With DFT (r2SCAN), we obtain for an O atom (bonded to 3 In and 1 Zn; 2.72 Å from the defect) at an O vacancy holding two H (charge +2; as one H on metal and a hydroxyl; the missing O was bonded to 3 In and 1 Ga; nearest metals In at 2.1 Å, In at 2.2 Å, Ga at 2.3 Å, In at 2.4 Å and Ga at 3.4 Å) in amorphous-phase InGaZnO4 (remark: not checked against measurements; a learned potential made the glass; without the cell's charged background, about 0.2 eV higher per unit of positive charge; with the core hole its sign may differ) an initial-state ΔBE(O 1s) vs. the O mean in the defect-free film of -0.20 eV and an initial-state chemical shift of the O 1s XPS binding energy from the same atom's defect-free value of 0.30 eV.

Calculations on an O atom (bonded to 2 In and 2 Ga; to 2 In and 1 Ga without the defect; 3.33 Å from the defect) at an O vacancy (charge 0; the missing O was bonded to 2 In and 2 Zn; nearest metals In at 1.3 Å, In at 1.8 Å, Zn at 2.3 Å, Zn at 2.7 Å and Ga at 3.5 Å) in amorphous 2:1:1 indium-gallium-zinc oxide with DFT (r2SCAN) (remark: not checked against measurements; a learned potential made the glass; includes a lasting rearrangement of the glass; with the core hole its sign may differ) yield an initial-state ΔBE(O 1s) vs. the O mean in the defect-free film of 0.38 eV and an initial-state chemical shift of the O 1s XPS binding energy from the same atom's defect-free value of 0.43 eV.